AgTa35Te5Se5 [P4] / r2SCAN+rVV10 / ρ: 13.75 g cm⁻³ / decomposition energy (negative if stable): 122 meV atom⁻¹ / cohesive energy (E_coh): 7.12 eV per atom / DOS at the Fermi level: 0.77 per eV per atom
Al2IrCo [Fm-3m] / r2SCAN / ρ: 10.07 g cm⁻³ / cohesive energy (E_coh): 5.57 eV per atom / DOS at the Fermi level: 0.225 per eV per atom
BaAlSi [P-6m2] / r2SCAN / ρ: 3.82 g cm⁻³ / decomposition energy (negative if stable): -31 meV atom⁻¹ / cohesive energy (E_coh): 3.90 eV per atom / DOS at the Fermi level: 0.46 per eV per atom
Ga5Zr2Te2 [I4/mmm] / r2SCAN+rVV10 / ρ: 7.10 g cm⁻³ / decomposition energy (negative if stable): 56 meV atom⁻¹ / cohesive energy (E_coh): 4.12 eV per atom / DOS at the Fermi level: 0.23 per eV per atom
GaLa12Si5 [Immm] / r2SCAN+rVV10 / ρ: 5.86 g cm⁻³ / decomposition energy (negative if stable): 43 meV atom⁻¹ / cohesive energy (E_coh): 4.88 eV per atom / DOS at the Fermi level: 0.79 per eV per atom
TiMo2Al [F-43m] / r2SCAN / ρ: 7.14 g cm⁻³ / cohesive energy (E_coh): 5.10 eV per atom / DOS at the Fermi level: 0.962 per eV per atom
ZrCsTe2 [R-3m] / r2SCAN+rVV10 / ρ: 5.81 g cm⁻³ / decomposition energy (negative if stable): 53 meV atom⁻¹ / cohesive energy (E_coh): 4.11 eV per atom / DOS at the Fermi level: 0.55 per eV per atom
ordered Sr0.2Ca0.8O [C2/m] / r2SCAN / ρ: 3.77 g cm⁻³ / decomposition energy (negative if stable): 20 meV atom⁻¹ / cohesive energy (E_coh): 5.58 eV per atom
V2Hf4O [Fd-3m] / r2SCAN / ρ: 11.68 g cm⁻³ / decomposition energy (negative if stable): 67 meV atom⁻¹ / cohesive energy (E_coh): 6.16 eV per atom / DOS at the Fermi level: 0.84 per eV per atom
Zn11Ca [I41/amd] / r2SCAN / ρ: 6.77 g cm⁻³ / decomposition energy (negative if stable): 3 meV atom⁻¹ / cohesive energy (E_coh): 1.72 eV per atom / DOS at the Fermi level: 0.17 per eV per atom
Mg4K3Cs2F13 [I4/mmm] / r2SCAN+rVV10 / ρ: 3.88 g cm⁻³ / cohesive energy (E_coh): 4.60 eV per atom
ilmenite-type LiTaO3 [R-3] / r2SCAN / ρ: 7.00 g cm⁻³ / decomposition energy (negative if stable): 52 meV atom⁻¹ / cohesive energy (E_coh): 6.48 eV per atom; vs expt.: LiTaO3 (3m, R3c): density 7.45 g/cm³ (single crystal)
Be5CuZr3 [P-62m] / MS2 / ρ: 5.11 g cm⁻³ / DOS at the Fermi level: 0.60 per eV per atom
Ti3C2Bi [P63/mmc] / r2SCAN+rVV10 / ρ: 7.55 g cm⁻³ / decomposition energy (negative if stable): 44 meV atom⁻¹ / cohesive energy (E_coh): 6.21 eV per atom / DOS at the Fermi level: 0.48 per eV per atom
Ga2Ta6NaC5 [P3m1] / r2SCAN / ρ: 11.44 g cm⁻³ / decomposition energy (negative if stable): 83 meV atom⁻¹ / cohesive energy (E_coh): 7.14 eV per atom / DOS at the Fermi level: 0.34 per eV per atom
TiSiSe [P4/nmm] / r2SCAN+rVV10 / ρ: 5.28 g cm⁻³ / cohesive energy (E_coh): 5.12 eV per atom / DOS at the Fermi level: 0.129 per eV per atom
VNa3O4 [I-42m] / r2SCAN+U / ρ: 2.59 g cm⁻³ / decomposition energy (negative if stable): 22 meV atom⁻¹; vs expt.: VNa3O4 (cubic): density 2.722 g/cm³
Mg2CaLi2GeTe2 [R-3m] / r2SCAN+rVV10 / ρ: 3.65 g cm⁻³ / decomposition energy (negative if stable): 40 meV atom⁻¹ / cohesive energy (E_coh): 3.28 eV per atom
Sc3AsSe [P4/nmm] / r2SCAN / ρ: 4.78 g cm⁻³ / decomposition energy (negative if stable): 36 meV atom⁻¹ / cohesive energy (E_coh): 4.87 eV per atom / DOS at the Fermi level: 0.61 per eV per atom
Ca3As2O8 [R-3c] / r2SCAN / ρ: 3.85 g cm⁻³ / decomposition energy (negative if stable): 36 meV atom⁻¹ / cohesive energy (E_coh): 5.13 eV per atom; vs expt.: Ca3As2O8 (R3c): density 3.6 g/cm³ (298 K)
G-La2Si2O7 / r2SCAN / ρ: 4.69 g cm⁻³ / decomposition energy (negative if stable): 5 meV atom⁻¹ / cohesive energy (E_coh): 6.86 eV per atom; vs expt.: density 4.85 g/cm³ (monoclinic)
PbHg2Hf3Sc3B8N [P31m] / r2SCAN / ρ: 9.51 g cm⁻³ / decomposition energy (negative if stable): 84 meV atom⁻¹ / cohesive energy (E_coh): 5.87 eV per atom / DOS at the Fermi level: 0.22 per eV per atom
Ba2Sr6LaAsS8 [P42/mnm] / r2SCAN+rVV10 / ρ: 4.07 g cm⁻³ / decomposition energy (negative if stable): 44 meV atom⁻¹ / cohesive energy (E_coh): 5.03 eV per atom
BeLa7Ca16Sb8O48 [P1] / r2SCANh / ρ: 5.09 g cm⁻³ / decomposition energy (negative if stable): 86 meV atom⁻¹